Simulation summary

Task: estimate the HSE06 result for AgCuCdSnSe₄ (No. 82).
Answer: theoretical minimum direct energy gap 0.61 eV, theoretical band gap in the presence of spin-orbit coupling 0.52 eV and theoretical spin-orbit-corrected direct band-gap energy 0.52 eV

Q: What does r2SCAN+rVV10 give for LaAg₂Cl₅ (No. 15)?
A: The theoretical minimum direct energy gap is 3.31 eV.

Q: What does HSE06 give for HgMnCl₄ (No. 166)?
A: The theoretical minimum direct energy gap is 3.43 eV and the theoretical band gap in the presence of spin-orbit coupling is 3.42 eV.

Task: estimate the HSE06 result for ordered Cs₀.₇₅Li₀.₂₅F (No. 12).
Answer: theoretical minimum direct energy gap 7.82 eV and theoretical band gap in the presence of spin-orbit coupling 7.76 eV

Q: What does HSE06 give for Rb2CdNiF6 (Fm-3m)?
A: The theoretical minimum direct energy gap is 5.46 eV.

Task: estimate the HSE06 result for Ba₃Ga₂SnO₈ (No. 164).
Answer: theoretical minimum direct energy gap 4.03 eV, theoretical band gap in the presence of spin-orbit coupling 3.94 eV and theoretical spin-orbit-corrected direct band-gap energy 4.00 eV

Q: What does HSE06 give for RbCeCl5 (C2/c)?
A: The theoretical minimum direct energy gap is 2.96 eV, the theoretical band gap in the presence of spin-orbit coupling is 2.79 eV and the theoretical spin-orbit-corrected direct band-gap energy is 2.81 eV.

Q: What does HSE06 give for Rb₄Hg₃F₁₀ (No. 139)?
A: The theoretical minimum direct energy gap is 4.48 eV, the theoretical band gap in the presence of spin-orbit coupling is 2.58 eV and the theoretical spin-orbit-corrected direct band-gap energy is 4.34 eV.

Q: What does GW (G0W0 from r2SCAN) give for InGaVF₆ (No. 149)?
A: The theoretical minimum direct energy gap is 4.32 eV, the theoretical band gap in the presence of spin-orbit coupling is 4.30 eV, the quasiparticle weight at the valence band maximum is 0.74 and the quasiparticle residue at the bottom of the conduction band is 0.84.

Q: What does r2SCAN+rVV10 give for Pt₂RhO₆ (No. 12)?
A: The theoretical minimum direct energy gap is 0.38 eV and the theoretical band gap in the presence of spin-orbit coupling is 0.16 eV.

Task: estimate the HSE06 result for Cs₃CeY₂S₆ (No. 12).
Answer: theoretical minimum direct energy gap 2.78 eV

Q: What does HSE06 give for ErWB₄ (No. 55) (remark: 4f levels left out)?
A: The theoretical minimum direct energy gap is 0.56 eV, the theoretical band gap in the presence of spin-orbit coupling is 0.44 eV and the theoretical spin-orbit-corrected direct band-gap energy is 0.57 eV.

Q: What does HSE06 give for Tl₂MgCl₃F (No. 71)?
A: The theoretical minimum direct energy gap is 3.40 eV, the theoretical band gap in the presence of spin-orbit coupling is 2.91 eV and the theoretical spin-orbit-corrected direct band-gap energy is 3.16 eV.

Q: What does HSE06 give for YFeO₃ (No. 185)?
A: The theoretical minimum direct energy gap is 3.06 eV.
Experiment gives YFeO3 (Pnma) a band gap of 2.6 eV.

Task: estimate the HSE06 result for RbKFeO₃ (No. 2).
Answer: theoretical minimum direct energy gap 2.49 eV

Task: estimate the HSE06 result for Mg10Si3O14(OH)4 (Pnnm).
Answer: theoretical minimum direct energy gap 7.12 eV and theoretical band gap in the presence of spin-orbit coupling 7.12 eV